DFT results

AgGa2Pd2Y in P-3m1
functional: r²SCAN
formation energy: -0.7 eV/atom

K2O6RuZr in Amm2
functional: HSE06
remark: doubtful: it includes the strain energy of another functional's geometry
formation energy: -1.8 eV/atom

chalcopyrite ZnSnN2 in I-42d
functional: r²SCAN
formation energy: -0.1 eV/atom

LiVOsSn in F-43m
functional: RPA@r²SCAN
formation energy: -0.2 eV/atom

Ag2PbS4Zn in I-4
functional: r²SCAN
formation energy: -0.4 eV/atom

Al4Bi2PSb in I-4
functional: r²SCAN
formation energy: -0.2 eV/atom

Ge6MoSi2Ti2W in C2
functional: GAM
remark: doubtful: it relaxed to a cell whose proportions differ from the given one's by over 8%
formation energy: -0.5 eV/atom

AsGa4NP2 in Pmm2
functional: TM
formation energy: -0.2 eV/atom